Simulation summary

GePt6Si2 (P-6) by DFT (PBE) (remark: doubtful: it includes the strain energy of another functional's geometry) → E_f -0.52 eV per atom